Simulation summary

We ran vdW-DF2 on GaEt3 adsorbed on bare TiN(111), ending in Ti (coverage 1.08 × 10¹⁴ cm⁻², molecular state) (remark: at best metastable, as a reacted form is lower in r2SCAN+rVV10) and found that its shortest Ga(adsorbate)-Ti(surface) bond length is 2.78 Å.